Compound  System  Functional  Remark  Result
O vacancy near the amorphous HfO₂/amorphous InGaZn₄O₇ interface  6.7 Å into the amorphous InGaZn4O7 from interface 1, total charge 0, reaction: the O vacancy + H2 → 2 H on its cations  r²SCAN + harmonic transition-state theory  one path at one site in one model; only H's modes are counted; no tunnelling; not checked against measurements  KIE (k_H/k_D) of the forward reaction at 125 °C 3.6; KIE (k_H/k_D) of the forward reaction at 400 °C 2.6; deuterium kinetic isotope effect (k_H/k_D) for the backward reaction at 125 °C 2.4; deuterium kinetic isotope effect (k_H/k_D) for the backward reaction at 400 °C 1.8
V_O near the interfaces of SiO₂ on the two polar faces of 4H-SiC  3.5 Å into the amorphous SiO2 from interface 1, the Si face, (0001), of 4H-SiC against SiO2, total charge 0, reaction: Si-Si + H2 → Si-H + H-Si  r²SCAN + harmonic transition-state theory  one path at one site in one model; only H's modes are counted; no tunnelling; not checked against measurements  KIE (k_H/k_D) of the forward reaction at 125 °C 1.6; KIE (k_H/k_D) of the forward reaction at 400 °C 1.8; deuterium kinetic isotope effect (k_H/k_D) for the backward reaction at 125 °C 2.6; deuterium kinetic isotope effect (k_H/k_D) for the backward reaction at 400 °C 1.9
a Si dangling bond (backed by three Si) near the interface of Al2O3 on Si(001)  0.9 Å into the Si from interface 1, the upper (001) face of Si against Al2O3, total charge +1, reaction: Si-H + H on an anion → bare Si + H2  r²SCAN + harmonic transition-state theory  one path at one site in one model; only H's modes are counted; no tunnelling; the same calculation in HSE06 missed its lab check  KIE (k_H/k_D) of the forward reaction at 125 °C 2.7; KIE (k_H/k_D) of the forward reaction at 400 °C 1.7
three-coordinated Si dangling-bond site (all three neighbours Si) near the interface of HfO₂/SiO₂ on a Si(001) substrate  0.6 Å into the Si from interface 4, the lower (001) face of Si against SiO2, total charge 0, reaction: Si-H → bare Si + H on a nearby anion  r²SCAN + harmonic transition-state theory  one path at one site in one model; only H's modes are counted; no tunnelling; the same calculation in HSE06 missed its lab check  KIE (k_H/k_D) of the forward reaction at 125 °C 0.7; KIE (k_H/k_D) of the forward reaction at 400 °C 1.0
normal Si–Si bond in the vicinity of the Si(001)-SiO₂ interface (model no. 3)  1.6 Å into the Si from interface 1, total charge 0, reaction: Si-Si + H2O → Si-OH + H-Si  r²SCAN + harmonic transition-state theory  one path at one site in one model; may include a change elsewhere in the stack; only H's modes are counted; no tunnelling; not checked against measurements  KIE (k_H/k_D) of the forward reaction at 125 °C 4.3; KIE (k_H/k_D) of the forward reaction at 400 °C 2.5; deuterium kinetic isotope effect (k_H/k_D) for the backward reaction at 125 °C 1.8; deuterium kinetic isotope effect (k_H/k_D) for the backward reaction at 400 °C 1.6
interface-adjacent O vacancy for o-Hf₀.₅Zr₀.₅O₂(100) on a-SiO₂  0.3 Å into the orthorhombic Hf0.5Zr0.5O2 from interface 1, total charge 0, reaction: the O vacancy + H2 → 2 H on its cations  r²SCAN + harmonic transition-state theory  one path at one site in one model; the bonds that change differ from those named; the reactants have a lower arrangement; only H's modes are counted; no tunnelling; not checked against measurements  KIE (k_H/k_D) of the forward reaction at 125 °C 2.3; KIE (k_H/k_D) of the forward reaction at 400 °C 2.1
three-Ga-backed N dangling-bond trap near SiO₂ on polar-face GaN  0.9 Å into the GaN from interface 2, the N face, (000-1), of GaN against SiO2, total charge +1, reaction: N-H + H on an anion → bare N + H2  r²SCAN + harmonic transition-state theory  one path at one site in one model; more than one step, with one saddle converged; the reactants have a lower arrangement; a lower spin state wasn't relaxed; only H's modes are counted; no tunnelling; not checked against measurements  KIE (k_H/k_D) of the forward reaction at 125 °C 11.6; KIE (k_H/k_D) of the forward reaction at 400 °C 4.0
Ga3≡N• dangling bond near the Al₂SiO₅/GaN(0001) interface  1.0 Å into the GaN from interface 2, the N face, (000-1), of GaN against Al2SiO5, total charge 0, reaction: N• + H2 → N-H + H  r²SCAN + harmonic transition-state theory  one path at one site in one model; only H's modes are counted; no tunnelling; not checked against measurements  KIE (k_H/k_D) of the forward reaction at 125 °C 2.6; KIE (k_H/k_D) of the forward reaction at 400 °C 2.1; deuterium kinetic isotope effect (k_H/k_D) for the backward reaction at 125 °C 2.0; deuterium kinetic isotope effect (k_H/k_D) for the backward reaction at 400 °C 1.7
a Si dangling bond (backed by three O) near the interface of SiO2 on Si0.75Ge0.25(001) strained to Si  3.6 Å into the amorphous SiO2 from interface 2, total charge 0, reaction: Si-H + HCl → Si-Cl + H2  r²SCAN + harmonic transition-state theory  one path at one site in one model; only H's modes are counted; no tunnelling; not checked against measurements  KIE (k_H/k_D) of the forward reaction at 125 °C 2.3; KIE (k_H/k_D) of the forward reaction at 400 °C 1.9; deuterium kinetic isotope effect (k_H/k_D) for the backward reaction at 125 °C 2.1; deuterium kinetic isotope effect (k_H/k_D) for the backward reaction at 400 °C 2.1
three-coordinated Si bonded to one Ge, one O and one Si near the interface of HfO₂/SiO₂ on Si₀.₇₅Ge₀.₂₅(001) biaxially strained to Si  0.6 Å into the Si0.75Ge0.25 from interface 1, the upper (001) face of Si0.75Ge0.25 against SiO2, total charge +1, reaction: Si-H + H in a bond of the channel → bare Si + H2  r²SCAN + harmonic transition-state theory  one path at one site in one model; only H's modes are counted; no tunnelling; the same calculation in HSE06 missed its lab check  KIE (k_H/k_D) of the forward reaction at 125 °C 2.5; KIE (k_H/k_D) of the forward reaction at 400 °C 1.8; deuterium kinetic isotope effect (k_H/k_D) for the backward reaction at 125 °C 2.3; deuterium kinetic isotope effect (k_H/k_D) for the backward reaction at 400 °C 2.1
regular O atom near the interface of amorphous Al2O3 on β-Ga2O3(-201)  5.0 Å into the amorphous Al2O3 from interface 1, total charge +1, reaction: O-H → H on another O, sought towards the channel's middle  r²SCAN + harmonic transition-state theory  one path at one site in one model; only H's modes are counted; no tunnelling; not checked against measurements  KIE (k_H/k_D) of the forward reaction at 125 °C 3.6; KIE (k_H/k_D) of the forward reaction at 400 °C 2.3
a Ge dangling bond (backed by three Ge) near the interface of GeO2 on Ge(001)  1.5 Å into the Ge from interface 2, total charge +1, reaction: Ge-H + H in a bond of the channel → bare Ge + H2  r²SCAN + harmonic transition-state theory  one path at one site in one model; an end point may not be fully relaxed; more than one step, with one saddle converged; only H's modes are counted; no tunnelling; not checked against measurements  KIE (k_H/k_D) of the forward reaction at 125 °C 2.9; KIE (k_H/k_D) of the forward reaction at 400 °C 2.0
a regular O atom near the interface of amorphous Al2O3 on amorphous InGaZnO4  3.8 Å into the amorphous InGaZnO4 from interface 1, total charge +1, reaction: O-H → H on another O, sought towards the channel's middle  r²SCAN + harmonic transition-state theory  one path at one site in one model; the reactants have a lower arrangement; only H's modes are counted, with one too many at the saddle; no tunnelling; not checked against measurements  KIE (k_H/k_D) of the forward reaction at 125 °C 1.9; KIE (k_H/k_D) of the forward reaction at 400 °C 1.3
a regular Zn-O bond near the interface of amorphous SiO2 on amorphous InGaZnO4  0.6 Å into the amorphous SiO2 from interface 1, total charge 0, reaction: among the atoms of Zn-O + NH3, a step that breaks In-O, In-O, Zn-O, Zn-O, Zn-O, Si-N and N-H and forms In-O, Zn-N, Zn-O, Zn-N and O-H  r²SCAN + harmonic transition-state theory  one path at one site in one model; a more direct path may be much lower; may include a change elsewhere in the stack; only H's modes are counted; no tunnelling; not checked against measurements  KIE (k_H/k_D) of the forward reaction at 125 °C 1.9; KIE (k_H/k_D) of the forward reaction at 400 °C 1.6; deuterium kinetic isotope effect (k_H/k_D) for the backward reaction at 125 °C 1.5; deuterium kinetic isotope effect (k_H/k_D) for the backward reaction at 400 °C 1.4
N3≡Si• dangling bond near the Si₃N₄/GaN polar-face interfaces  5.1 Å into the amorphous Si3N4 from interface 2, the N face, (000-1), of GaN against Si3N4, total charge 0, reaction: Si• + NH3 → Si-NH2 + H  r²SCAN + harmonic transition-state theory  one path at one site in one model; the bonds that change differ from those named; the released atom ends up bonded, not free; a carrier stays in the bands, so the reacting atoms have another charge; only H's modes are counted; no tunnelling; not checked against measurements  KIE (k_H/k_D) of the forward reaction at 125 °C 4.1; KIE (k_H/k_D) of the forward reaction at 400 °C 2.4; deuterium kinetic isotope effect (k_H/k_D) for the backward reaction at 125 °C 3.7; deuterium kinetic isotope effect (k_H/k_D) for the backward reaction at 400 °C 2.3
regular O atom near the a-HfO₂/a-In₂O₃ interface  5.4 Å into the amorphous HfO2 from interface 1, total charge +1, reaction: O-H → H on another O, sought towards the channel's middle  r²SCAN + harmonic transition-state theory  one path at one site in one model; only H's modes are counted; no tunnelling; not checked against measurements  KIE (k_H/k_D) of the forward reaction at 125 °C 4.0; KIE (k_H/k_D) of the forward reaction at 400 °C 2.5; deuterium kinetic isotope effect (k_H/k_D) for the backward reaction at 125 °C 3.8; deuterium kinetic isotope effect (k_H/k_D) for the backward reaction at 400 °C 2.4
regular O atom near the a-HfO₂/a-In₃GaZn₂O₈ interface  1.6 Å into the amorphous In3GaZn2O8 from interface 2, total charge +1, reaction: O-H → H on another O, sought towards the channel's middle  r²SCAN + harmonic transition-state theory  one path at one site in one model; the reactants have a lower arrangement; only H's modes are counted, with one too many at the saddle; no tunnelling; not checked against measurements  KIE (k_H/k_D) of the forward reaction at 125 °C 1.9; KIE (k_H/k_D) of the forward reaction at 400 °C 1.4
O vacancy near the amorphous Al₂O₃/amorphous InGa₃Zn₂O₈ interface  5.1 Å into the amorphous Al2O3 from interface 2, total charge +1, reaction: H in the O vacancy → the vacancy + H on a nearby anion  r²SCAN + harmonic transition-state theory  one path at one site in one model; only H's modes are counted; no tunnelling; not checked against measurements  KIE (k_H/k_D) of the forward reaction at 125 °C 2.3; KIE (k_H/k_D) of the forward reaction at 400 °C 1.8
missing O atom near the interface of an Al₂O₃ film on Al₀.₂₅Ga₀.₇₅N(0001)  2.7 Å into the amorphous Al2O3 from interface 1, the Ga face, (0001), of Al0.25Ga0.75N against Al2O3, total charge +1, reaction: H in the O vacancy → the vacancy + H on a nearby anion  r²SCAN + harmonic transition-state theory  one path at one site in one model; only H's modes are counted, with one too many at the saddle; no tunnelling; not checked against measurements  KIE (k_H/k_D) of the forward reaction at 125 °C 1.3; KIE (k_H/k_D) of the forward reaction at 400 °C 1.1; deuterium kinetic isotope effect (k_H/k_D) for the backward reaction at 125 °C 2.4; deuterium kinetic isotope effect (k_H/k_D) for the backward reaction at 400 °C 1.6
oxygen vacancy near the interface between amorphous Al₂O₃ and ZnO(112̄0)  5.3 Å into the amorphous Al2O3 from interface 1, total charge +1, reaction: H in the O vacancy → the vacancy + H on a nearby anion  r²SCAN + harmonic transition-state theory  one path at one site in one model; only H's modes are counted; no tunnelling; not checked against measurements  KIE (k_H/k_D) of the forward reaction at 125 °C 1.5; KIE (k_H/k_D) of the forward reaction at 400 °C 1.4
germanium dangling bond with two Ge neighbors and one O neighbor, near the interface between Ge(001) and HfO₂  0.4 Å into the Ge from interface 2, the lower (001) face of Ge against HfO2, total charge +1, reaction: Ge-H + H in a bond of the channel → bare Ge + H2  r²SCAN + harmonic transition-state theory  one path at one site in one model; an end point may not be fully relaxed; may include a change elsewhere in the stack; more than one step, with one saddle converged; only H's modes are counted, with one too many at the saddle; no tunnelling; not checked against measurements  KIE (k_H/k_D) of the forward reaction at 125 °C 1.2; KIE (k_H/k_D) of the forward reaction at 400 °C 1.1
O vacancy near the amorphous HfO₂/amorphous InGaZnO₄ interface  5.6 Å into the amorphous HfO2 from interface 2, total charge +1, reaction: H in the O vacancy → the vacancy + H on a nearby anion  r²SCAN + harmonic transition-state theory  one path at one site in one model; may include a change elsewhere in the stack; only H's modes are counted; no tunnelling; not checked against measurements  KIE (k_H/k_D) of the forward reaction at 125 °C 1.9; KIE (k_H/k_D) of the forward reaction at 400 °C 1.6
threefold-coordinated Ga with a dangling bond, bonded to two As and one O, near the interface of Al₂O₃ on the Ga-terminated GaAs(001) surface  0.5 Å into the GaAs from interface 2, the lower cation-terminated (001) face of GaAs against Al2O3, total charge +1, reaction: Ga-H + H in a bond of the channel → bare Ga + H2  r²SCAN + harmonic transition-state theory  one path at one site in one model; the bonds that change differ from those named; the reactants have a lower arrangement; only H's modes are counted; no tunnelling; not checked against measurements  KIE (k_H/k_D) of the forward reaction at 125 °C 2.3; KIE (k_H/k_D) of the forward reaction at 400 °C 1.8
a Ga dangling bond (backed by three N) near the interface of Si3N4 on the polar faces of Al0.25Ga0.75N  0.6 Å into the Al0.25Ga0.75N from interface 1, the metal face, (0001), of Al0.25Ga0.75N against Si3N4, total charge 0, reaction: among the atoms of Ga• + HF, a step that breaks Al-H and N-H and forms H-H  r²SCAN + harmonic transition-state theory  one path at one site in one model; a more direct path may be much lower; a carrier stays in the bands, so the reacting atoms have another charge; only H's modes are counted; no tunnelling; not checked against measurements  KIE (k_H/k_D) of the forward reaction at 125 °C 2.7; KIE (k_H/k_D) of the forward reaction at 400 °C 1.9
O vacancy near the interface of monoclinic HfO₂(001) on amorphous SiO₂  6.0 Å into the amorphous SiO2 from interface 1, total charge 0, reaction: Si-Si + H2O → Si-OH + H-Si  r²SCAN + harmonic transition-state theory  one path at one site in one model; may include a change elsewhere in the stack; only H's modes are counted; no tunnelling; not checked against measurements  KIE (k_H/k_D) of the forward reaction at 125 °C 4.2; KIE (k_H/k_D) of the forward reaction at 400 °C 2.5; deuterium kinetic isotope effect (k_H/k_D) for the backward reaction at 125 °C 2.2; deuterium kinetic isotope effect (k_H/k_D) for the backward reaction at 400 °C 1.7
N_2O≡Si dangling bond near the Si(001)/Si₂N₂O interface  3.4 Å into the amorphous Si2N2O from interface 2, total charge +1, reaction: Si-H + H on an anion → bare Si + H2  r²SCAN + harmonic transition-state theory  one path at one site in one model; the bonds that change differ from those named; the reactants have a lower arrangement; only H's modes are counted, with one too many at the saddle; no tunnelling; not checked against measurements  KIE (k_H/k_D) of the forward reaction at 125 °C 2.5; KIE (k_H/k_D) of the forward reaction at 400 °C 1.6
near-interface regular Ga–O bond, a-HfO₂ on a-InGa₃Zn₂O₈  2.2 Å into the amorphous InGa3Zn2O8 from interface 1, total charge 0, reaction: Ga-O + NH3 → Ga-NH2 + H-O  r²SCAN + harmonic transition-state theory  one path at one site in one model; more than one step, with one saddle converged; only H's modes are counted, with one too many at the saddle; no tunnelling; not checked against measurements  KIE (k_H/k_D) of the forward reaction at 125 °C 1.1; KIE (k_H/k_D) of the forward reaction at 400 °C 1.0
germanium dangling bond with two Ge neighbors and one O neighbor, near the interface between Ge(001) and Al₂O₃  0.3 Å into the Ge from interface 2, the lower (001) face of Ge against Al2O3, total charge +1, reaction: Ge-H + H on an anion → bare Ge + H2  r²SCAN + harmonic transition-state theory  one path at one site in one model; only H's modes are counted; no tunnelling; not checked against measurements  KIE (k_H/k_D) of the forward reaction at 125 °C 2.7; KIE (k_H/k_D) of the forward reaction at 400 °C 1.8; deuterium kinetic isotope effect (k_H/k_D) for the backward reaction at 125 °C 1.6; deuterium kinetic isotope effect (k_H/k_D) for the backward reaction at 400 °C 1.6
O vacancy near the amorphous Al₂O₃/amorphous InGaZn₄O₇ interface  2.6 Å into the amorphous InGaZn4O7 from interface 2, total charge +2, reaction: H in the O vacancy + H on a nearby anion → the vacancy + H2  r²SCAN + harmonic transition-state theory  one path at one site in one model; the reactants have a lower arrangement; only H's modes are counted; no tunnelling; not checked against measurements  KIE (k_H/k_D) of the forward reaction at 125 °C 3.1; KIE (k_H/k_D) of the forward reaction at 400 °C 2.2
O vacancy near the amorphous HfO₂/amorphous Al₂O₃ interface  5.0 Å into the amorphous Al2O3 from interface 1, total charge +1, reaction: H in the O vacancy → the vacancy + H on a nearby anion  r²SCAN + harmonic transition-state theory  one path at one site in one model; only H's modes are counted, with one too many at the saddle; no tunnelling; not checked against measurements  KIE (k_H/k_D) of the forward reaction at 125 °C 0.9; KIE (k_H/k_D) of the forward reaction at 400 °C 1.0
O vacancy near the interface between amorphous HfO₂ and monolayer WS₂, HfO₂ on top  2.1 Å into the amorphous HfO2 from interface 1, total charge +1, reaction: H in the O vacancy → the vacancy + H on a nearby anion  r²SCAN+rVV10 + harmonic transition-state theory  one path at one site in one model; only H's modes are counted; no tunnelling; not checked against measurements  KIE (k_H/k_D) of the forward reaction at 125 °C 1.8; KIE (k_H/k_D) of the forward reaction at 400 °C 1.5
an O vacancy near the interface of Si4O5N2 on Si(001)  0.3 Å into the amorphous Si4O5N2 from interface 1, total charge +1, reaction: Si-H-Si → Si-Si + H on a nearby anion  r²SCAN + harmonic transition-state theory  one path at one site in one model; an end point may not be fully relaxed; more than one step, with one saddle converged; the path dips below its start; only H's modes are counted; no tunnelling; not checked against measurements  KIE (k_H/k_D) of the forward reaction at 125 °C 2.1; KIE (k_H/k_D) of the forward reaction at 400 °C 1.7